Calculated properties

rev-vdW-DF2 gives HgCN2 (space group P21/c) (-1.5% biaxial strain in the (001) plane) an onset of the high-absorption region (α ≥ 10/μm) of 2.881 eV, a reflectance R at λ = 589 nm of 19.82 %, a n(589 nm) of 2.605, a k (589 nm) of 0.010, a n(193 nm) of 2.059 and a k (193 nm) of 1.243.
GW (G0W0 from PBE) gives rhombohedral Ga4GeO14Si3 (space group R-3m, rhombohedral) an onset of the high-absorption region (α ≥ 10/μm) of 5.555 eV, a reflectance R at λ = 589 nm of 9.893 %, a n(589 nm) of 1.918, a k (589 nm) of 0.000, a n(193 nm) of 2.243 and a k (193 nm) of 0.345.
Experiment gives N2SiZn (Pna21) a refractive index of 2.205 (film, at 676.4 nm, along c, TE max guided mode, assumed to be n_z). v2-sregTM predicts that orthorhombic N2SiZn (under +5.4% shear between [100] and [010]) has an onset of the high-absorption region (α ≥ 10/μm) of 4.861 eV, a reflectance R at λ = 589 nm of 15.69 %, a n(589 nm) of 2.312, a k (589 nm) of 0.000, a n(193 nm) of 2.879 and a k (193 nm) of 1.175.
r²SCAN gives trigonal HgS6Se2Zn7 (space group P3m1, trigonal) an onset of the high-absorption region (α ≥ 10/μm) of 3.264 eV, a reflectance R at λ = 589 nm of 20.46 %, a n(589 nm) of 2.645, a k (589 nm) of 0.121, a n(193 nm) of 2.641 and a k (193 nm) of 2.118.
vdW-DF2 predicts that orthorhombic AgO7S2Ta (space group Cmcm, orthorhombic) has an onset of the high-absorption region (α ≥ 10/μm) of 3.896 eV, a reflectance R at λ = 589 nm of 13.95 %, a n(589 nm) of 2.192, a k (589 nm) of 0.000, a n(193 nm) of 1.886 and a k (193 nm) of 1.140.
When unstrained Se (hexagonal, P3121) is measured, the refractive index is 2.5 (in the basal plane, absorption-edge study). r2SCAN+D3(BJ) gives trigonal Se (under +4.5% shear between [11-20] and [0001]) (remark: doubtful: it relaxed to a cell whose proportions differ from the given one's by over 8%) an onset of the high-absorption region (α ≥ 10/μm) of 1.637 eV, a reflectance R at λ = 589 nm of 34.69 %, a n(589 nm) of 3.768, a k (589 nm) of 0.588, a n(193 nm) of 1.679 and a k (193 nm) of 1.167.
GGA-PBEsol predicts that tetragonal GeLi2Se4Sr (space group I-42m, tetragonal) (2 GPa) has an onset of the high-absorption region (α ≥ 10/μm) of 2.744 eV, a reflectance R at λ = 589 nm of 25.49 %, a n(589 nm) of 3.039, a k (589 nm) of 0.028, a n(193 nm) of 1.972 and a k (193 nm) of 2.065.
GGA-PBEsol predicts that monoclinic AlGe2InO7 (space group C2/m, monoclinic) has an onset of the high-absorption region (α ≥ 10/μm) of 4.181 eV, a reflectance R at λ = 589 nm of 11.38 %, a n(589 nm) of 2.018, a k (589 nm) of 0.000, a n(193 nm) of 2.145 and a k (193 nm) of 0.623.
r²SCAN predicts that monoclinic Cd2S2SeTeZn2 (space group C2, monoclinic) has an onset of the high-absorption region (α ≥ 10/μm) of 2.983 eV, a reflectance R at λ = 589 nm of 22.25 %, a n(589 nm) of 2.760, a k (589 nm) of 0.246, a n(193 nm) of 1.972 and a k (193 nm) of 1.976.
Experimentally, MgO3Ti (geikielite (hexagonal), R-3) has a refractive index of 2.19 (mean index). GW (G0W0 from HSE06) predicts that MgO3Ti perovskite (space group Pnma, orthorhombic) has an onset of the high-absorption region (α ≥ 10/μm) of 4.775 eV, a reflectance R at λ = 589 nm of 14.29 %, a n(589 nm) of 2.215, a k (589 nm) of 0.000, a n(193 nm) of 2.485 and a k (193 nm) of 1.649.
GGA-PBEsol gives triclinic AlC4Cs2GaO12 (space group P-1, triclinic) (uniaxial [100] strain of +2%, laterally clamped) an onset of the high-absorption region (α ≥ 10/μm) of 5.140 eV, a reflectance R at λ = 589 nm of 7.568 %, a n(589 nm) of 1.759, a k (589 nm) of 0.000, a n(193 nm) of 2.113 and a k (193 nm) of 0.529.
AM05+U gives monoclinic B2Cu2S3Se (space group Pc, monoclinic) (+3% uniaxial strain parallel to [100]) an onset of the high-absorption region (α ≥ 10/μm) of 3.103 eV, a reflectance R at λ = 589 nm of 27.38 %, a n(589 nm) of 3.195, a k (589 nm) of 0.001, a n(193 nm) of 2.239 and a k (193 nm) of 1.651.
HSE gives Rb2Ag2TiSe4 (space group C222) an onset of the high-absorption region (α ≥ 10/μm) of 3.099 eV, a reflectance R at λ = 589 nm of 17.09 %, a n(589 nm) of 2.409, a k (589 nm) of 0.000, a n(193 nm) of 1.866 and a k (193 nm) of 1.156.
HSE gives orthorhombic GaO6Y3 (space group Cmc21, orthorhombic) an onset of the high-absorption region (α ≥ 10/μm) of 6.319 eV, a reflectance R at λ = 589 nm of 9.826 %, a n(589 nm) of 1.913, a k (589 nm) of 0.000, a n(193 nm) of 2.401 and a k (193 nm) of 0.176.
r²SCAN predicts that monoclinic MgO7Si2Sn (space group C2, monoclinic) (in the MgTiSi2O7 lattice) has an onset of the high-absorption region (α ≥ 10/μm) of 6.137 eV, a reflectance R at λ = 589 nm of 6.971 %, a n(589 nm) of 1.718, a k (589 nm) of 0.000, a n(193 nm) of 2.045 and a k (193 nm) of 0.277.
GGA-PBEsol predicts that orthorhombic Mg4SSe2Te (space group Ama2, orthorhombic) has an onset of the high-absorption region (α ≥ 10/μm) of 3.716 eV, a reflectance R at λ = 589 nm of 18.59 %, a n(589 nm) of 2.515, a k (589 nm) of 0.037, a n(193 nm) of 2.092 and a k (193 nm) of 1.921.
r²SCAN gives rhombohedral Ag2HfO6Se (space group R3, rhombohedral) an onset of the high-absorption region (α ≥ 10/μm) of 2.279 eV, a reflectance R at λ = 589 nm of 18.56 %, a n(589 nm) of 2.464, a k (589 nm) of 0.321, a n(193 nm) of 2.209 and a k (193 nm) of 0.772.
GW (G0W0 from r2SCAN) gives LaAlSe2 (space group Cm) (at 1.5 GPa) an onset of the high-absorption region (α ≥ 10/μm) of 2.250 eV, a reflectance R at λ = 589 nm of 34.33 %, a n(589 nm) of 3.804, a k (589 nm) of 0.303, a n(193 nm) of 2.519 and a k (193 nm) of 2.067.
r2SCAN+D3(BJ) predicts that orthorhombic S2Si ((010) biaxial strain, ε_∥ = -4.5%, ε_⊥ = 0) has an onset of the high-absorption region (α ≥ 10/μm) of 4.306 eV, a reflectance R at λ = 589 nm of 15.70 %, a n(589 nm) of 2.313, a k (589 nm) of 0.000, a n(193 nm) of 3.269 and a k (193 nm) of 1.450.
rev-vdW-DF2 predicts that Al6TeSe2S3 (space group P3m1) has an onset of the high-absorption region (α ≥ 10/μm) of 2.615 eV, a reflectance R at λ = 589 nm of 27.31 %, a n(589 nm) of 3.188, a k (589 nm) of 0.056, a n(193 nm) of 1.599 and a k (193 nm) of 2.274.
HSE12 predicts that monoclinic Hg4SSe3 (space group Cc, monoclinic) has an onset of the high-absorption region (α ≥ 10/μm) of 3.063 eV, a n(589 nm) of 2.998, a k (589 nm) of 0.000, a n(193 nm) of 1.723 and a k (193 nm) of 2.322.
GGA-PBEsol gives tetragonal AsFeO6Sr2 (space group I4/m, tetragonal) (opposite spins on successive (001) layers) an onset of the high-absorption region (α ≥ 10/μm) of 1.804 eV, a reflectance R at λ = 589 nm of 36.19 %, a n(589 nm) of 3.246, a k (589 nm) of 1.524, a n(193 nm) of 2.126 and a k (193 nm) of 0.223.
r²SCAN predicts that tetragonal O3Te (space group P-421c, tetragonal) has an onset of the high-absorption region (α ≥ 10/μm) of 2.055 eV, a reflectance R at λ = 589 nm of 19.69 %, a n(589 nm) of 2.480, a k (589 nm) of 0.493, a n(193 nm) of 2.023 and a k (193 nm) of 0.558.
HSE gives monoclinic CdI3 (space group C2, monoclinic) an onset of the high-absorption region (α ≥ 10/μm) of 3.103 eV, a reflectance R at λ = 589 nm of 15.85 %, a n(589 nm) of 2.323, a k (589 nm) of 0.000, a n(193 nm) of 1.916 and a k (193 nm) of 0.604.